crystal	case	theory	highest principal lattice thermal conductivity at room temperature from the Peierls–Boltzmann equation with the HSE06 hybrid functional [W m⁻¹ K⁻¹]	mean phonon thermal conductivity κ_ph at room temperature for isotopically pure material (Boltzmann transport, HSE06) [W m⁻¹ K⁻¹]	proportion of heat-carrying phonon scattering due to 4-phonon interactions at room temperature (Peierls-Boltzmann equation, HSE06 hybrid functional) [%]	Λ at κ_cum/κ_L = 0.5 (HSE06 phonon BTE, 300 K) [nm]	a-axis lattice thermal conductivity at room temperature (BTE, HSE06) [W m⁻¹ K⁻¹]	lattice contribution to the thermal conductivity along b at room temperature (Boltzmann transport, HSE06 hybrid functional) [W m⁻¹ K⁻¹]	lab value
zincblende zinc monoselenide	temperature: 300, grain: 20	HSE	19.24	20.46	15.8	102.6	19.24	19.24	thermal conductivity 19 W/(m K) (sphalerite)